pyrochlore Hf2La2O7 (space group #227) by r2SCAN with spin-orbit coupling, ΔSCF scaled to measurement → A-band (¹S_0 → ³P_1) absorption energy EA of trivalent bismuth 4.42 eV